Simulation summary

cubic TlMn2V [Fm-3m], on the lattice of VMn2Al
functional: DFT-r2SCAN
remark: doubtful
total magnetic moment per atom: 1.14 μ_B/atom

tetragonal Mn2BaAs2 [I4/mmm], spins alternating (110) planes
functional: AM05
total magnetic moment per atom: 0.00 μ_B/atom

HfRu2NbO8 [P2/m]
functional: LAK
remark: doubtful
total magnetic moment per atom: 0.25 μ_B/atom

tetragonal Fe2Co4GePb [P4/mmm]
functional: DFT-PBEsol
total magnetic moment per atom: 1.21 μ_B/atom

hexagonal ordered CrP0.5As0.5 [P-6m2]
functional: DFT-r2SCAN
total magnetic moment per atom: 1.36 μ_B/atom

cubic Cr2MnO4 [F-43m]
functional: DFT (LDA)
total magnetic moment per atom: 0.86 μ_B/atom
measured: Cr2MnO4 (phase not stated): saturation moment per atom = 0.171 μB (4.2 K, measured at 10 kOe)

PdNi [R-3m], -2% biaxial strain in the (0001) plane
functional: DFT-PBEsol
total magnetic moment per atom: 0.52 μ_B/atom

tetragonal CrNiNaF6 [P42nm]
functional: PBE+U
total magnetic moment per atom: 0.56 μ_B/atom